DFT results

Within r2SCAN+U, NiS2O6F2 [P-3, no. 147] (remark: the magnetic order is undecided) is found to have a maximum local magnetic moment of 1.76 μB, a μ0M of 0.16 T and an E(lowest non-FM order) − E(FM) of 0.0 meV per magnetic atom. LiNiNbO4 [P4322, no. 95] was studied in r2SCAN+U, where its maximum local magnetic moment equals 1.68 μB, its μ0M equals 0.00 T and its E(lowest non-FM order) − E(FM) equals -2 meV per magnetic atom.